[Boltzmann equation in r2SCAN, with Ag's mass set to 197] Na2AgSb [Cmcm], temperature: 300, mass of: Ag, mass: 197.0: share of the lattice thermal conductivity that is tunnelling between modes at 300 K by the Boltzmann equation in r2SCAN, with one element's mass changed = 9.63 %, share of the heat-carrying phonons' scattering that is by four-phonon collisions at 300 K by the Boltzmann equation in r2SCAN, with one element's mass changed = 15.9 %, free path beyond which half of the heat is carried at 300 K by the Boltzmann equation in r2SCAN, with one element's mass changed = 19.4 nm, lattice thermal conductivity along a at 300 K by the Boltzmann equation in r2SCAN, with one element's mass changed = 1.00 W/(m K), lattice thermal conductivity along b at 300 K by the Boltzmann equation in r2SCAN, with one element's mass changed = 0.92 W/(m K), lattice thermal conductivity along c at 300 K by the Boltzmann equation in r2SCAN, with one element's mass changed = 1.38 W/(m K)
[Boltzmann equation in r2SCAN+rVV10, with Mg's mass set to 112.4] ordered MgTe0.75S0.25 [#25], temperature: 300, mass of: Mg, mass: 112.4: share of the lattice thermal conductivity that is tunnelling between modes at 300 K by the Boltzmann equation in r2SCAN, with one element's mass changed = 1.29 %, share of the heat-carrying phonons' scattering that is by four-phonon collisions at 300 K by the Boltzmann equation in r2SCAN, with one element's mass changed = 14.6 %, free path beyond which half of the heat is carried at 300 K by the Boltzmann equation in r2SCAN, with one element's mass changed = 93.5 nm, lattice thermal conductivity along a at 300 K by the Boltzmann equation in r2SCAN, with one element's mass changed = 6.52 W/(m K), lattice thermal conductivity along b at 300 K by the Boltzmann equation in r2SCAN, with one element's mass changed = 5.48 W/(m K), lattice thermal conductivity along c at 300 K by the Boltzmann equation in r2SCAN, with one element's mass changed = 4.93 W/(m K)
[Boltzmann equation in r2SCAN, with Sn's mass set to 5.2] Sn2TiO4 [#135], temperature: 300, mass of: Sn, mass: 5.2: share of the lattice thermal conductivity that is tunnelling between modes at 300 K by the Boltzmann equation in r2SCAN, with one element's mass changed = 13.38 %, share of the heat-carrying phonons' scattering that is by four-phonon collisions at 300 K by the Boltzmann equation in r2SCAN, with one element's mass changed = 18.5 %, free path beyond which half of the heat is carried at 300 K by the Boltzmann equation in r2SCAN, with one element's mass changed = 28.0 nm, lattice thermal conductivity along a at 300 K by the Boltzmann equation in r2SCAN, with one element's mass changed = 3.65 W/(m K), lattice thermal conductivity along b at 300 K by the Boltzmann equation in r2SCAN, with one element's mass changed = 3.65 W/(m K), lattice thermal conductivity along c at 300 K by the Boltzmann equation in r2SCAN, with one element's mass changed = 8.72 W/(m K)
[Boltzmann equation in r2SCAN+rVV10, with Te's mass set to 32.1] InCuTeS [#24], temperature: 300, mass of: Te, mass: 32.1: share of the lattice thermal conductivity that is tunnelling between modes at 300 K by the Boltzmann equation in r2SCAN, with one element's mass changed = 1.72 %, share of the heat-carrying phonons' scattering that is by four-phonon collisions at 300 K by the Boltzmann equation in r2SCAN, with one element's mass changed = 20.6 %, free path beyond which half of the heat is carried at 300 K by the Boltzmann equation in r2SCAN, with one element's mass changed = 130.4 nm, lattice thermal conductivity along a at 300 K by the Boltzmann equation in r2SCAN, with one element's mass changed = 6.81 W/(m K), lattice thermal conductivity along b at 300 K by the Boltzmann equation in r2SCAN, with one element's mass changed = 6.74 W/(m K), lattice thermal conductivity along c at 300 K by the Boltzmann equation in r2SCAN, with one element's mass changed = 6.03 W/(m K)
[Boltzmann equation in r2SCAN, with Ti's mass set to 178.5] ordered SrHf0.75Ti0.25O3 [#2], temperature: 300, grain: 20, mass of: Ti, mass: 178.5: share of the lattice thermal conductivity that is tunnelling between modes at 300 K by the Boltzmann equation in r2SCAN, with one element's mass changed = 27.43 %, share of the heat-carrying phonons' scattering that is by four-phonon collisions at 300 K by the Boltzmann equation in r2SCAN, with one element's mass changed = 16.3 %, free path beyond which half of the heat is carried at 300 K by the Boltzmann equation in r2SCAN, with one element's mass changed = 3.6 nm, lattice thermal conductivity along a at 300 K by the Boltzmann equation in r2SCAN, with one element's mass changed = 2.69 W/(m K), lattice thermal conductivity along b at 300 K by the Boltzmann equation in r2SCAN, with one element's mass changed = 2.84 W/(m K), lattice thermal conductivity along c at 300 K by the Boltzmann equation in r2SCAN, with one element's mass changed = 2.69 W/(m K)
[Boltzmann equation in r2SCAN, with K's mass set to 7] K2SiN2 [#72], temperature: 300, mass of: K, mass: 7.0: share of the lattice thermal conductivity that is tunnelling between modes at 300 K by the Boltzmann equation in r2SCAN, with one element's mass changed = 6.81 %, share of the heat-carrying phonons' scattering that is by four-phonon collisions at 300 K by the Boltzmann equation in r2SCAN, with one element's mass changed = 12.0 %, free path beyond which half of the heat is carried at 300 K by the Boltzmann equation in r2SCAN, with one element's mass changed = 13.5 nm, lattice thermal conductivity along a at 300 K by the Boltzmann equation in r2SCAN, with one element's mass changed = 2.51 W/(m K), lattice thermal conductivity along b at 300 K by the Boltzmann equation in r2SCAN, with one element's mass changed = 2.48 W/(m K), lattice thermal conductivity along c at 300 K by the Boltzmann equation in r2SCAN, with one element's mass changed = 17.23 W/(m K)
[Boltzmann equation in r2SCAN+rVV10, with Ge's mass set to 124] GaSrGeH [#156], temperature: 300, grain: 20, mass of: Ge, mass: 124.0: share of the lattice thermal conductivity that is tunnelling between modes at 300 K by the Boltzmann equation in r2SCAN, with one element's mass changed = 1.06 %, share of the heat-carrying phonons' scattering that is by four-phonon collisions at 300 K by the Boltzmann equation in r2SCAN, with one element's mass changed = 7.7 %, free path beyond which half of the heat is carried at 300 K by the Boltzmann equation in r2SCAN, with one element's mass changed = 31.2 nm, lattice thermal conductivity along a at 300 K by the Boltzmann equation in r2SCAN, with one element's mass changed = 8.50 W/(m K), lattice thermal conductivity along b at 300 K by the Boltzmann equation in r2SCAN, with one element's mass changed = 8.50 W/(m K), lattice thermal conductivity along c at 300 K by the Boltzmann equation in r2SCAN, with one element's mass changed = 4.76 W/(m K)
[Boltzmann equation in r2SCAN, with Si's mass set to 72.6] zinc blende Ge0.5Si0.5, temperature: 300, mass of: Si, mass: 72.6: share of the lattice thermal conductivity that is tunnelling between modes at 300 K by the Boltzmann equation in r2SCAN, with one element's mass changed = 0.00 %, share of the heat-carrying phonons' scattering that is by four-phonon collisions at 300 K by the Boltzmann equation in r2SCAN, with one element's mass changed = 8.0 %, free path beyond which half of the heat is carried at 300 K by the Boltzmann equation in r2SCAN, with one element's mass changed = 298.9 nm, lattice thermal conductivity along a at 300 K by the Boltzmann equation in r2SCAN, with one element's mass changed = 79.25 W/(m K), lattice thermal conductivity along b at 300 K by the Boltzmann equation in r2SCAN, with one element's mass changed = 79.25 W/(m K), lattice thermal conductivity along c at 300 K by the Boltzmann equation in r2SCAN, with one element's mass changed = 79.25 W/(m K)
[Boltzmann equation in r2SCAN, with Mg's mass set to 65.4] ordered MgSe0.5S0.5 [#115], temperature: 300, grain: 20, mass of: Mg, mass: 65.4: share of the lattice thermal conductivity that is tunnelling between modes at 300 K by the Boltzmann equation in r2SCAN, with one element's mass changed = 0.48 %, share of the heat-carrying phonons' scattering that is by four-phonon collisions at 300 K by the Boltzmann equation in r2SCAN, with one element's mass changed = 10.6 %, free path beyond which half of the heat is carried at 300 K by the Boltzmann equation in r2SCAN, with one element's mass changed = 91.7 nm, lattice thermal conductivity along a at 300 K by the Boltzmann equation in r2SCAN, with one element's mass changed = 16.42 W/(m K), lattice thermal conductivity along b at 300 K by the Boltzmann equation in r2SCAN, with one element's mass changed = 16.42 W/(m K), lattice thermal conductivity along c at 300 K by the Boltzmann equation in r2SCAN, with one element's mass changed = 13.69 W/(m K)
[Boltzmann equation in r2SCAN, with Hg's mass set to 112.4] ordered Mg0.25Hg0.25Zn0.5O [#121], temperature: 300, mass of: Hg, mass: 112.4: share of the lattice thermal conductivity that is tunnelling between modes at 300 K by the Boltzmann equation in r2SCAN, with one element's mass changed = 4.00 %, share of the heat-carrying phonons' scattering that is by four-phonon collisions at 300 K by the Boltzmann equation in r2SCAN, with one element's mass changed = 24.0 %, free path beyond which half of the heat is carried at 300 K by the Boltzmann equation in r2SCAN, with one element's mass changed = 15.7 nm, lattice thermal conductivity along a at 300 K by the Boltzmann equation in r2SCAN, with one element's mass changed = 5.37 W/(m K), lattice thermal conductivity along b at 300 K by the Boltzmann equation in r2SCAN, with one element's mass changed = 5.37 W/(m K), lattice thermal conductivity along c at 300 K by the Boltzmann equation in r2SCAN, with one element's mass changed = 3.24 W/(m K)
[Boltzmann equation in r2SCAN, with Sn's mass set to 28.1] SnGa3Cu3Se8 [#81], temperature: 300, mass of: Sn, mass: 28.1: share of the lattice thermal conductivity that is tunnelling between modes at 300 K by the Boltzmann equation in r2SCAN, with one element's mass changed = 2.04 %, share of the heat-carrying phonons' scattering that is by four-phonon collisions at 300 K by the Boltzmann equation in r2SCAN, with one element's mass changed = 9.8 %, free path beyond which half of the heat is carried at 300 K by the Boltzmann equation in r2SCAN, with one element's mass changed = 158.1 nm, lattice thermal conductivity along a at 300 K by the Boltzmann equation in r2SCAN, with one element's mass changed = 5.42 W/(m K), lattice thermal conductivity along b at 300 K by the Boltzmann equation in r2SCAN, with one element's mass changed = 5.42 W/(m K), lattice thermal conductivity along c at 300 K by the Boltzmann equation in r2SCAN, with one element's mass changed = 4.83 W/(m K)
[Boltzmann equation in r2SCAN, with Li's mass set to 63.5] lithium aluminum telluride [#122], temperature: 300, mass of: Li, mass: 63.5: share of the lattice thermal conductivity that is tunnelling between modes at 300 K by the Boltzmann equation in r2SCAN, with one element's mass changed = 2.12 %, share of the heat-carrying phonons' scattering that is by four-phonon collisions at 300 K by the Boltzmann equation in r2SCAN, with one element's mass changed = 13.5 %, free path beyond which half of the heat is carried at 300 K by the Boltzmann equation in r2SCAN, with one element's mass changed = 87.4 nm, lattice thermal conductivity along a at 300 K by the Boltzmann equation in r2SCAN, with one element's mass changed = 3.53 W/(m K), lattice thermal conductivity along b at 300 K by the Boltzmann equation in r2SCAN, with one element's mass changed = 3.53 W/(m K), lattice thermal conductivity along c at 300 K by the Boltzmann equation in r2SCAN, with one element's mass changed = 4.16 W/(m K)
[Boltzmann equation in r2SCAN, with Sb's mass set to 180.9] barium antimonate [#162], temperature: 300, mass of: Sb, mass: 180.9: share of the lattice thermal conductivity that is tunnelling between modes at 300 K by the Boltzmann equation in r2SCAN, with one element's mass changed = 1.97 %, share of the heat-carrying phonons' scattering that is by four-phonon collisions at 300 K by the Boltzmann equation in r2SCAN, with one element's mass changed = 7.2 %, free path beyond which half of the heat is carried at 300 K by the Boltzmann equation in r2SCAN, with one element's mass changed = 32.9 nm, lattice thermal conductivity along a at 300 K by the Boltzmann equation in r2SCAN, with one element's mass changed = 9.46 W/(m K), lattice thermal conductivity along b at 300 K by the Boltzmann equation in r2SCAN, with one element's mass changed = 9.46 W/(m K), lattice thermal conductivity along c at 300 K by the Boltzmann equation in r2SCAN, with one element's mass changed = 4.00 W/(m K)
[Boltzmann equation in r2SCAN, with Th's mass set to 91.2] Th3WN6 [Cmc21], temperature: 300, mass of: Th, mass: 91.2: share of the lattice thermal conductivity that is tunnelling between modes at 300 K by the Boltzmann equation in r2SCAN, with one element's mass changed = 6.00 %, share of the heat-carrying phonons' scattering that is by four-phonon collisions at 300 K by the Boltzmann equation in r2SCAN, with one element's mass changed = 4.0 %, free path beyond which half of the heat is carried at 300 K by the Boltzmann equation in r2SCAN, with one element's mass changed = 61.5 nm, lattice thermal conductivity along a at 300 K by the Boltzmann equation in r2SCAN, with one element's mass changed = 5.46 W/(m K), lattice thermal conductivity along b at 300 K by the Boltzmann equation in r2SCAN, with one element's mass changed = 4.06 W/(m K), lattice thermal conductivity along c at 300 K by the Boltzmann equation in r2SCAN, with one element's mass changed = 6.63 W/(m K)
[Boltzmann equation in r2SCAN, with Ge's mass set to 28] ZnNa2GeO4 [#7], temperature: 300, mass of: Ge, mass: 28.0: share of the lattice thermal conductivity that is tunnelling between modes at 300 K by the Boltzmann equation in r2SCAN, with one element's mass changed = 5.40 %, share of the heat-carrying phonons' scattering that is by four-phonon collisions at 300 K by the Boltzmann equation in r2SCAN, with one element's mass changed = 8.9 %, free path beyond which half of the heat is carried at 300 K by the Boltzmann equation in r2SCAN, with one element's mass changed = 62.6 nm, lattice thermal conductivity along a at 300 K by the Boltzmann equation in r2SCAN, with one element's mass changed = 6.73 W/(m K), lattice thermal conductivity along b at 300 K by the Boltzmann equation in r2SCAN, with one element's mass changed = 4.96 W/(m K), lattice thermal conductivity along c at 300 K by the Boltzmann equation in r2SCAN, with one element's mass changed = 7.26 W/(m K)
[Boltzmann equation in r2SCAN, with Sr's mass set to 24] AgSrO2 [#12], temperature: 300, grain: 20, mass of: Sr, mass: 24.0: share of the lattice thermal conductivity that is tunnelling between modes at 300 K by the Boltzmann equation in r2SCAN, with one element's mass changed = 3.87 %, share of the heat-carrying phonons' scattering that is by four-phonon collisions at 300 K by the Boltzmann equation in r2SCAN, with one element's mass changed = 7.7 %, free path beyond which half of the heat is carried at 300 K by the Boltzmann equation in r2SCAN, with one element's mass changed = 12.4 nm, lattice thermal conductivity along a at 300 K by the Boltzmann equation in r2SCAN, with one element's mass changed = 8.47 W/(m K), lattice thermal conductivity along b at 300 K by the Boltzmann equation in r2SCAN, with one element's mass changed = 7.02 W/(m K), lattice thermal conductivity along c at 300 K by the Boltzmann equation in r2SCAN, with one element's mass changed = 6.33 W/(m K)
[Boltzmann equation in r2SCAN+rVV10, with W's mass set to 127.6] WTe3O12 [#2], temperature: 300, mass of: W, mass: 127.6: share of the lattice thermal conductivity that is tunnelling between modes at 300 K by the Boltzmann equation in r2SCAN, with one element's mass changed = 1.00 %, share of the heat-carrying phonons' scattering that is by four-phonon collisions at 300 K by the Boltzmann equation in r2SCAN, with one element's mass changed = 3.0 %, free path beyond which half of the heat is carried at 300 K by the Boltzmann equation in r2SCAN, with one element's mass changed = 66.2 nm, lattice thermal conductivity along a at 300 K by the Boltzmann equation in r2SCAN, with one element's mass changed = 34.90 W/(m K), lattice thermal conductivity along b at 300 K by the Boltzmann equation in r2SCAN, with one element's mass changed = 41.58 W/(m K), lattice thermal conductivity along c at 300 K by the Boltzmann equation in r2SCAN, with one element's mass changed = 35.29 W/(m K)
[Boltzmann equation in r2SCAN+rVV10, with Mg's mass set to 65.4] ordered Mg0.2Zn0.8Te [#82], temperature: 300, mass of: Mg, mass: 65.4: share of the lattice thermal conductivity that is tunnelling between modes at 300 K by the Boltzmann equation in r2SCAN, with one element's mass changed = 1.07 %, share of the heat-carrying phonons' scattering that is by four-phonon collisions at 300 K by the Boltzmann equation in r2SCAN, with one element's mass changed = 21.1 %, free path beyond which half of the heat is carried at 300 K by the Boltzmann equation in r2SCAN, with one element's mass changed = 388.1 nm, lattice thermal conductivity along a at 300 K by the Boltzmann equation in r2SCAN, with one element's mass changed = 13.25 W/(m K), lattice thermal conductivity along b at 300 K by the Boltzmann equation in r2SCAN, with one element's mass changed = 13.25 W/(m K), lattice thermal conductivity along c at 300 K by the Boltzmann equation in r2SCAN, with one element's mass changed = 13.06 W/(m K)
[Boltzmann equation in r2SCAN, with Na's mass set to 107.9] scheelite-type sodium pertechnetate, temperature: 300, mass of: Na, mass: 107.9: share of the lattice thermal conductivity that is tunnelling between modes at 300 K by the Boltzmann equation in r2SCAN, with one element's mass changed = 27.08 %, share of the heat-carrying phonons' scattering that is by four-phonon collisions at 300 K by the Boltzmann equation in r2SCAN, with one element's mass changed = 28.6 %, free path beyond which half of the heat is carried at 300 K by the Boltzmann equation in r2SCAN, with one element's mass changed = 1.8 nm, lattice thermal conductivity along a at 300 K by the Boltzmann equation in r2SCAN, with one element's mass changed = 0.84 W/(m K), lattice thermal conductivity along b at 300 K by the Boltzmann equation in r2SCAN, with one element's mass changed = 0.84 W/(m K), lattice thermal conductivity along c at 300 K by the Boltzmann equation in r2SCAN, with one element's mass changed = 0.72 W/(m K)
[Boltzmann equation in r2SCAN+rVV10, with Al's mass set to 69.7] AlGe2Sb [#122], temperature: 300, mass of: Al, mass: 69.7: share of the lattice thermal conductivity that is tunnelling between modes at 300 K by the Boltzmann equation in r2SCAN, with one element's mass changed = 0.86 %, share of the heat-carrying phonons' scattering that is by four-phonon collisions at 300 K by the Boltzmann equation in r2SCAN, with one element's mass changed = 9.0 %, free path beyond which half of the heat is carried at 300 K by the Boltzmann equation in r2SCAN, with one element's mass changed = 207.6 nm, lattice thermal conductivity along a at 300 K by the Boltzmann equation in r2SCAN, with one element's mass changed = 19.36 W/(m K), lattice thermal conductivity along b at 300 K by the Boltzmann equation in r2SCAN, with one element's mass changed = 19.36 W/(m K), lattice thermal conductivity along c at 300 K by the Boltzmann equation in r2SCAN, with one element's mass changed = 17.54 W/(m K)
[Boltzmann equation in r2SCAN, with Hf's mass set to 91.2] β-hafnium molybdate [#15], temperature: 300, mass of: Hf, mass: 91.2: share of the lattice thermal conductivity that is tunnelling between modes at 300 K by the Boltzmann equation in r2SCAN, with one element's mass changed = 18.70 %, share of the heat-carrying phonons' scattering that is by four-phonon collisions at 300 K by the Boltzmann equation in r2SCAN, with one element's mass changed = 18.6 %, free path beyond which half of the heat is carried at 300 K by the Boltzmann equation in r2SCAN, with one element's mass changed = 10.9 nm, lattice thermal conductivity along a at 300 K by the Boltzmann equation in r2SCAN, with one element's mass changed = 2.50 W/(m K), lattice thermal conductivity along b at 300 K by the Boltzmann equation in r2SCAN, with one element's mass changed = 2.05 W/(m K), lattice thermal conductivity along c at 300 K by the Boltzmann equation in r2SCAN, with one element's mass changed = 2.72 W/(m K)
[Boltzmann equation in r2SCAN, with Mg's mass set to 9] MgZn2S3 [Cmc21], temperature: 300, grain: 20, mass of: Mg, mass: 9.0: share of the lattice thermal conductivity that is tunnelling between modes at 300 K by the Boltzmann equation in r2SCAN, with one element's mass changed = 0.77 %, share of the heat-carrying phonons' scattering that is by four-phonon collisions at 300 K by the Boltzmann equation in r2SCAN, with one element's mass changed = 8.6 %, free path beyond which half of the heat is carried at 300 K by the Boltzmann equation in r2SCAN, with one element's mass changed = 267.6 nm, lattice thermal conductivity along a at 300 K by the Boltzmann equation in r2SCAN, with one element's mass changed = 13.24 W/(m K), lattice thermal conductivity along b at 300 K by the Boltzmann equation in r2SCAN, with one element's mass changed = 14.03 W/(m K), lattice thermal conductivity along c at 300 K by the Boltzmann equation in r2SCAN, with one element's mass changed = 15.49 W/(m K)
[Boltzmann equation in r2SCAN+rVV10, with Hg's mass set to 116.7] ordered Hg0.2Zn0.8S [#160], temperature: 300, mass of: Hg, mass: 116.7: share of the lattice thermal conductivity that is tunnelling between modes at 300 K by the Boltzmann equation in r2SCAN, with one element's mass changed = 5.70 %, share of the heat-carrying phonons' scattering that is by four-phonon collisions at 300 K by the Boltzmann equation in r2SCAN, with one element's mass changed = 25.1 %, free path beyond which half of the heat is carried at 300 K by the Boltzmann equation in r2SCAN, with one element's mass changed = 13.2 nm, lattice thermal conductivity along a at 300 K by the Boltzmann equation in r2SCAN, with one element's mass changed = 3.63 W/(m K), lattice thermal conductivity along b at 300 K by the Boltzmann equation in r2SCAN, with one element's mass changed = 3.63 W/(m K), lattice thermal conductivity along c at 300 K by the Boltzmann equation in r2SCAN, with one element's mass changed = 1.03 W/(m K)
[Boltzmann equation in r2SCAN+rVV10, with Al's mass set to 85.7] Al2CuAgS4 [#121], temperature: 300, mass of: Al, mass: 85.7: share of the lattice thermal conductivity that is tunnelling between modes at 300 K by the Boltzmann equation in r2SCAN, with one element's mass changed = 4.54 %, share of the heat-carrying phonons' scattering that is by four-phonon collisions at 300 K by the Boltzmann equation in r2SCAN, with one element's mass changed = 21.9 %, free path beyond which half of the heat is carried at 300 K by the Boltzmann equation in r2SCAN, with one element's mass changed = 38.3 nm, lattice thermal conductivity along a at 300 K by the Boltzmann equation in r2SCAN, with one element's mass changed = 3.46 W/(m K), lattice thermal conductivity along b at 300 K by the Boltzmann equation in r2SCAN, with one element's mass changed = 3.46 W/(m K), lattice thermal conductivity along c at 300 K by the Boltzmann equation in r2SCAN, with one element's mass changed = 2.11 W/(m K)